Computed values

Gd on the Bi site (GdBi) in rhombohedral bismuth telluride (R$\bar{3}$m) was studied in DD-RSH-CAM, where its distance from the Gd atom to its nearest neighbour, Te (charge 0) equals 3.12 Å and its displacement of the Gd atom from the lattice site (charge 0) equals 0.15 Å.